Simulation summary

Q: What does PET-OMat-S (machine-learned potential) give for trigonal Al2Cu6Nb3Ti (#164)?
A: The bulk modulus is 148 GPa.

Q: What does PBEsol give for an ultrathin sheet of TiHf2S6 (biaxial in-plane strain ε = -1.5%)?
A: The energy relative to the unstrained cell is 5.708 meV/atom and the mean in-plane stress, positive in tension is -1.594 N/m.